Calculations on ordered Hf0.25Ti0.75O2 (No. 121) with PBEsol yield a V/N of 10.1 Å^3/atom.
Calculations on a free-standing 2D crystal of TiZrHfSe6 (No. 8) (thickness of 2 layers) with LDA (remark: doubtful) yield a density of electronic states g(E) within roughly 0.2 eV on either side of the Fermi level of 0.141 states/eV per atom.
With PBEsol, we obtain for Ag substituting for Zn in YZnGaO4 (R3m) (1 in 4) a substitution energy of 3.36 eV.
With PBEsol, we obtain for Sn6SiGe3 (Pm) a formation enthalpy of 0.06 eV atom⁻¹.